DFT results

amorphous In-Ga-Zn oxide (In:Ga:Zn = 1:3:6), 11 O atoms (those within 4 Å of the defect) at an O vacancy (charge +2; the missing O was bonded to 1 Ga and 3 Zn; nearest metals Zn at 1.7 Å, Ga at 2.3 Å, Ga at 2.6 Å, Zn at 2.8 Å and Zn at 2.8 Å) / DFT (r2SCAN) (remark: not checked against measurements; a learned potential made the glass; includes a lasting rearrangement of the glass; without the cell's charged background, about 0.2 eV higher per unit of positive charge) / average initial-state O 1s BE shift vs. the same atoms in the defect-free cell: -0.17 eV
amorphous indium zinc oxide with an atomic In:Zn ratio of 2:1, 12 non-hydroxyl O atoms (those within 4 Å of the defect) at two interstitial H from a split H2 (charge 0; as one H on metal and a hydroxyl; the metals nearest to either H are Zn at 1.7 Å, In at 2.1 Å, In at 2.6 Å, In at 2.8 Å and In at 2.9 Å) / DFT (r2SCAN) (remark: not checked against measurements; a learned potential made the glass) / average initial-state O 1s BE shift vs. the same atoms in the defect-free cell: 0.05 eV
amorphous gallium zinc oxide with an atomic Ga:Zn ratio of 1:5, 13 non-hydroxyl O atoms (those within 4 Å of the defect) at interstitial H (charge +1; as a hydroxyl; nearest metals Zn at 2.4 Å, Zn at 2.6 Å, Zn at 3.1 Å, Ga at 3.1 Å and Zn at 3.1 Å) / DFT (r2SCAN) (remark: not checked against measurements; a learned potential made the glass; without the cell's charged background, about 0.2 eV higher per unit of positive charge) / average initial-state O 1s BE shift vs. the same atoms in the defect-free cell: 0.08 eV
amorphous indium zinc oxide with an atomic In:Zn ratio of 1:3, 12 non-hydroxyl O atoms (those within 4 Å of the defect) at interstitial H (charge +1; as a hydroxyl; nearest metals Zn at 2.4 Å, Zn at 2.5 Å, Zn at 2.7 Å, In at 2.8 Å and Zn at 3.0 Å) / DFT (r2SCAN) (remark: not checked against measurements; a learned potential made the glass; without the cell's charged background, about 0.2 eV higher per unit of positive charge) / average initial-state O 1s BE shift vs. the same atoms in the defect-free cell: 0.14 eV
amorphous InGaZnO_x (In/Ga/Zn molar ratio 2/1/3), 14 O atoms (those within 4 Å of the defect) at an O vacancy (charge 0; the missing O was bonded to 3 In; nearest metals In at 1.9 Å, In at 2.0 Å, In at 2.6 Å, Ga at 2.7 Å and Ga at 3.2 Å) / DFT (r2SCAN) (remark: not checked against measurements; a learned potential made the glass) / average initial-state O 1s BE shift vs. the same atoms in the defect-free cell: 0.03 eV
amorphous InGaZnO_x (In/Ga/Zn molar ratio 4/1/1), 16 O atoms (those within 4 Å of the defect) at an O vacancy holding two H (charge 0; as two H on metals; the missing O was bonded to 3 In; nearest metals In at 2.1 Å, In at 2.2 Å, In at 2.2 Å, In at 3.0 Å and In at 3.4 Å) / DFT (r2SCAN) (remark: not checked against measurements; a learned potential made the glass) / average initial-state O 1s BE shift vs. the same atoms in the defect-free cell: -0.01 eV
amorphous InGaZnO_x (In/Ga/Zn molar ratio 1/3/2), 11 non-hydroxyl O atoms (those within 4 Å of the defect) at interstitial H (charge -1; as a hydroxyl; nearest metals Ga at 2.4 Å, Ga at 2.7 Å, Ga at 2.7 Å, Zn at 2.7 Å and Zn at 2.7 Å) / DFT (r2SCAN) (remark: not checked against measurements; a learned potential made the glass; metals trap two of the electrons, and in HSE06 such forms are almost never as stable as charge +1; includes a lasting rearrangement of the glass; without the cell's charged background, about 0.2 eV higher per unit of positive charge) / average initial-state O 1s BE shift vs. the same atoms in the defect-free cell: -0.14 eV
amorphous In-Ga oxide (In:Ga = 1:2), 18 non-hydroxyl O atoms (those within 4 Å of the defect) at an O vacancy holding two H (charge +2; as one H on metal and a hydroxyl; the missing O was bonded to 2 In and 1 Ga; nearest metals Ga at 1.9 Å, In at 2.7 Å, Ga at 3.0 Å, Ga at 3.2 Å and In at 3.4 Å) / DFT (r2SCAN) (remark: not checked against measurements; a learned potential made the glass; without the cell's charged background, about 0.2 eV higher per unit of positive charge) / average initial-state O 1s BE shift vs. the same atoms in the defect-free cell: 0.16 eV
amorphous In-Ga oxide (In:Ga = 2:1), 12 non-hydroxyl O atoms (those within 4 Å of the defect) at interstitial H (charge +1; as a hydroxyl; nearest metals Ga at 2.3 Å, In at 2.4 Å, Ga at 2.6 Å, In at 3.0 Å and In at 3.4 Å) / DFT (r2SCAN) (remark: not checked against measurements; a learned potential made the glass; without the cell's charged background, about 0.2 eV higher per unit of positive charge) / average initial-state O 1s BE shift vs. the same atoms in the defect-free cell: 0.06 eV
amorphous In-Ga-Zn oxide (In:Ga:Zn = 3:1:2), 11 O atoms (those within 4 Å of the defect) at an O vacancy (charge 0; the missing O was bonded to 2 In, 1 Ga and 1 Zn; nearest metals In at 1.7 Å, Ga at 1.8 Å, In at 2.7 Å, Zn at 2.7 Å and Ga at 3.6 Å) / DFT (r2SCAN) (remark: not checked against measurements; a learned potential made the glass) / average initial-state O 1s BE shift vs. the same atoms in the defect-free cell: -0.09 eV
amorphous gallium zinc oxide with an atomic Ga:Zn ratio of 1:1, 13 O atoms (those within 4 Å of the defect) at an O vacancy (charge 0; the missing O was bonded to 2 Ga and 1 Zn; nearest metals Ga at 1.4 Å, Zn at 1.9 Å, Ga at 2.0 Å, Ga at 3.3 Å and Ga at 3.4 Å) / DFT (r2SCAN) (remark: not checked against measurements; a learned potential made the glass) / average initial-state O 1s BE shift vs. the same atoms in the defect-free cell: -0.08 eV
amorphous gallium zinc oxide with an atomic Ga:Zn ratio of 5:1, 12 non-hydroxyl O atoms (those within 4 Å of the defect) at interstitial H (charge +1; as a hydroxyl; nearest metals Ga at 2.4 Å, Ga at 2.4 Å, Ga at 2.4 Å, Ga at 2.5 Å and Ga at 2.9 Å) / DFT (r2SCAN) (remark: not checked against measurements; a learned potential made the glass; without the cell's charged background, about 0.2 eV higher per unit of positive charge) / average initial-state O 1s BE shift vs. the same atoms in the defect-free cell: 0.13 eV
amorphous indium zinc oxide with an atomic In:Zn ratio of 1:1, 13 O atoms (those within 4 Å of the defect) at an O vacancy (charge 0; the missing O was bonded to 1 In and 3 Zn; nearest metals In at 1.5 Å, Zn at 1.9 Å, Zn at 2.2 Å, Zn at 2.9 Å and Zn at 3.3 Å) / DFT (r2SCAN) (remark: not checked against measurements; a learned potential made the glass) / average initial-state O 1s BE shift vs. the same atoms in the defect-free cell: -0.05 eV
amorphous InGaZnO_x (In/Ga/Zn molar ratio 2/1/2), 10 non-hydroxyl O atoms (those within 4 Å of the defect) at interstitial H (charge -1; as a hydroxyl; nearest metals Zn at 2.4 Å, In at 2.5 Å, Zn at 2.6 Å, Zn at 3.0 Å and In at 3.0 Å) / DFT (r2SCAN) (remark: not checked against measurements; a learned potential made the glass; it may ionize in a larger cell; metals trap two of the electrons, and in HSE06 such forms are almost never as stable as charge +1; includes a lasting rearrangement of the glass; without the cell's charged background, about 0.2 eV higher per unit of positive charge) / average initial-state O 1s BE shift vs. the same atoms in the defect-free cell: 0.01 eV